First-principles data

Task: estimate the TASK result for N_O close to the interface of the a-SiO2/a-InGaZnO4 heterostructure, model no. 2 (3.5 Å into the amorphous InGaZnO4 from interface 2) (remark: one site in one model; a metastable level in HSE06; the glass itself may hold the carrier; includes a wider rearrangement of the stack; an unsure charge correction; its depth differs with its charge; the same calculation in HSE06 missed its lab check).
Answer: E_t − E_v (+5/+4), a-InGaZnO4 0.55 eV